With DFT-PBE, we obtain for the (001) α-cristobalite-like CO<sub>2</sub> surface (5.6 Å thick film) (remark: doubtful: it includes the strain energy of another functional's geometry) a surface energy of -0.4 J/m².
With DFT (r2SCAN), we obtain for the (11-20) CFO<sub>3</sub>RbSr surface [No. 187] (10.5 Å thick film) a surface energy of 0.5 J/m².
With PET-MAD-S 1.6 (machine-learned potential), we obtain for the (11-20) ordered ZnS<sub>0.5</sub>Te<sub>0.5</sub> surface [No. 160] (6.1 Å thick film) a surface energy of 0.4 J/m².
With DFT-PBE, we obtain for the (11-20) ordered In<sub>0.5</sub>Al<sub>0.5</sub>As<sub>0.5</sub>Sb<sub>0.5</sub> surface [No. 156] (4.3 Å thick film) (remark: doubtful: it includes the strain energy of another functional's geometry) a surface energy of 0.3 J/m².